DFT results

compound  system  method  remark  Ga 1s XPS binding energy shift (initial-state approximation) referenced to the mean of all Ga sites in the defect-free film [eV]  initial-state contribution to the Ga 1s binding energy shift, referenced to the same atom with no defect present [eV]
glassy InGaZnO₄  Ga atom (bonded to 4 O; 3.93 Å from the defect) at interstitial H (charge -1; as H on metal; nearest metals Ga at 1.7 Å, Zn at 1.7 Å, Ga at 3.0 Å, In at 3.3 Å and Ga at 3.4 Å)  r²SCAN  not checked against measurements; a learned potential made the glass; the structure isn't a minimum in HSE06; usually not the lowest form at this charge; without the cell's charged background, about 0.2 eV higher per unit of positive charge; with the core hole its sign may differ  -0.02  0.00